DFT results

Task: estimate the r2SCAN with spin–orbit coupling result for LaMnO4 (I41/amd).
Answer: magnetic anisotropy constant 0.10 MJ/m³ and magnetic anisotropy energy 0.059 meV per magnetic atom